{"compound": "AlSbO4", "space_group": "P2/c", "method": "r²SCAN", "mean Al–neighbor distance (6 nearest neighbors) [Å]": 1.910}
{"compound": "Ca2Al3InO8", "space_group": "Pm", "method": "r²SCAN", "mean Al–neighbor distance (6 nearest neighbors) [Å]": 1.942, "mean In–neighbor distance (6 nearest neighbors) [Å]": 2.115}
{"compound": "Cu3YAl2O6", "space_group": "C2/m", "method": "HSE06", "mean Al–neighbor distance (6 nearest neighbors) [Å]": 1.943, "mean Y–neighbor distance (6 nearest neighbors) [Å]": 2.233}
{"compound": "W2AlInO8", "space_group": "Cm", "method": "HSE06", "mean Al–neighbor distance (6 nearest neighbors) [Å]": 1.929, "mean In–neighbor distance (6 nearest neighbors) [Å]": 2.116}
{"compound": "Ag3AlGa2O6", "space_group": "C2/m", "method": "r²SCAN", "mean Al–neighbor distance (6 nearest neighbors) [Å]": 1.924, "mean Ga–neighbor distance (6 nearest neighbors) [Å]": 1.991}
{"compound": "AlIn3O4Cl4", "space_group": "Fmm2", "method": "r2SCAN+D3(BJ)", "mean Al–neighbor distance (6 nearest neighbors) [Å]": 2.096}